DFT results

Compound & Case & Theory & Remark & net Mo atom uptake per ALD cycle at 200 °C [atoms/nm²] & net Mo atom uptake per ALD cycle at 300 °C [atoms/nm²] & net Mo atom uptake per ALD cycle at 400 °C [atoms/nm²] \\
\hline
thermal atomic layer deposition of molybdenum on molybdenum (110) by alternating exposures to first Mo((CH$_{3}$)$_{3}$CN)2(N(CH$_{3}$)$_{2}$)2 and then B$_{2}$H$_{6}$ & doses: 10 Pa for 2 s then 100 Pa for 10 s, with 5 s purges & a mean-field microkinetic model on RPBE//rev-vdW-DF2 (worse than guessing on published processes) & this model missed its lab check; the model has no sink for the precursor's carbon, so any that stays limits growth; saturation is unsure, as dense layers rebuild the surface; no growth of Mo, with solid B favoured; that may be false, as this functional puts deposition too far uphill & 0.00 & 0.00 & 0.00 \\